DFT results

In experiments on bulk MgTiO3 (R-3), the band gap is 3.7 eV (298 K). With HISS, we obtain for the (10-11) surface of ilmenite-type magnesium metatitanate (8.3 Å slab) a computed E_gap of 5.9 eV. With HSE06, we obtain for the (010) surface of rubidium mercury indium telluride (RbHg2InTe4) (I222) (13.2 Å slab) a computed E_gap of 2.4 eV. With HSE06, we obtain for VSn2O6 (C2/m) a computed E_gap of 3.0 eV. In the lab, bulk Al2Te3 (phase not stated) shows a band gap of 2.5 eV. With LDA, we obtain for the (010) surface of Al2Te3 (Cc) (6.3 Å film) a computed E_gap of 1.1 eV. With PBEsol, we obtain for the (110) surface of Ta-Nb-Rh compound Ta3Nb4Rh (P4/mmm) (6.9 Å slab) a computed E_gap of 0.0 eV. Calculations on the (11-20) surface of strontium zinc fluoride (SrZn2F6) (P-31m) (10.6 Å slab) with HSE06 yield a computed E_gap of 6.6 eV. Calculations on the (100) surface of tantalum molybdenum silicide (TaMoSi) (Pnma) (10.2 Å slab) with LDA yield a computed E_gap of 0.0 eV. Calculations on a two-dimensional crystal of neptunyl(VI) fluoride (R-3m) (2-layer) with HSE06+D3(BJ) yield a computed E_gap of 3.6 eV. Calculations on the (100) surface of calcium iridium cobalt silicide (CaIrCoSi2) (I-4m2) (4.0 Å slab) with HSEsol yield a computed E_gap of 0.0 eV. With HSE06, we obtain for the Ca-Rh-Au compound Ca4RhAu3 (R-3m) a computed E_gap of 0.0 eV. Calculations on silver antimonide (Ag8Sb) (I4/mmm) with LDA yield a computed E_gap of 0.0 eV. Calculations on Ca1 S2 Se2 Sr1 (Pnc2) with HSE06 yield a computed E_gap of 1.8 eV. Calculations on the Ir-Pt compound Ir3Pt (I4/mmm) with HSE06 yield a computed E_gap of 0.0 eV. With PBEsol, we obtain for the (110) surface of Ta-Ag compound Ta3Ag2 (I4/mmm) (4.7 Å slab) a computed E_gap of 0.0 eV. With r2SCAN+D3(BJ), we obtain for a two-dimensional crystal of Hf4 S1 Se6 Te1 (Cm) (1-layer) a computed E_gap of 0.6 eV. Calculations on the (001) surface of niobium silicide (NbSi) (P213) (5.0 Å slab) with HSE06 yield a computed E_gap of 0.0 eV.